DFT results

- ScSi2 (Fm-3m, cubic): RPA@r²SCAN relative energy vs. the Cmcm polymorph 638.7 meV/atom